PBEsol gives a (010)-oriented surface of M-GdNbO₄ (d_slab = 16.5 Å) an electron affinity (EA) of 4.31 eV.
rSCAN gives a (001)-oriented surface of BaAg₂GeS₄ [I222, No. 23] (d_slab = 11.9 Å) an electron affinity (EA) of 3.68 eV.